Simulation summary

[r²SCAN+rVV10] In2Se5 in I4/m, (101)-oriented surface, terminated by Se over In, Se and Se: E_surf = 0.44 J/m2
[DFT (r2SCAN)] BaAl2Si2 in I4/mmm, (101)-oriented surface, terminated by half a plane of Ba over Al: E_surf = 0.82 J/m2
[DFT (r2SCAN)] cubic K2Sn2O3, (100)-oriented surface, terminated by half a plane of K4O2 over O (remark: The ionisation energy lies outside the usual range, so it may be wrong): E_surf = 0.55 J/m2
[DFT (r2SCAN)] Fe2NiGa in F-43m, (110) surface, ending in Fe2NiGa over Fe2NiGa: E_surf = 1.96 J/m2
[DFT (r2SCAN)] Y2Co17 in R-3m, (10-11)-oriented surface, terminated by half a plane of Co over YCo2: E_surf = 2.03 J/m2
[DFT (r2SCAN)] Hf2GaC in R-3m, (10-11) surface, ending in half a plane of Ga over Hf: E_surf = 2.30 J/m2
[DFT (r2SCAN)] Y3Pd4 in R-3, (14-50)-oriented surface, terminated by YPd over YPd2: E_surf = 1.18 J/m2
[DFT (r2SCAN)] RuAl6 in Cmcm, (110)-oriented surface, terminated by Al over 2 Al: E_surf = 1.36 J/m2
[r²SCAN+rVV10] BaLa2Te4 in Cmcm, (001)-oriented surface, terminated by half a plane of BaTe over Te: E_surf = 0.55 J/m2
[DFT (r2SCAN)] Sm3Os in Pnma, (001)-oriented surface, terminated by 2 Sm over Sm: E_surf = 1.19 J/m2
[DFT (r2SCAN)] HfZr2NiRh2Al3 in Amm2, (010)-oriented surface, terminated by Zr over Rh: E_surf = 2.17 J/m2
[DFT (r2SCAN)] SrPtCuGa2 in P4/nmm, (103) surface, ending in CuGa over Pt: E_surf = 0.96 J/m2